Calculated properties

Crystal	Symmetry	System	Method	Remark	me* [m_0]
Al₄GeS₁₀Zr	Amm2	(100)-plane biaxial strain: +0.5%	PBEsol	doubtful	0.73
GaAlP2	P3m1	-	LDA	doubtful	0.18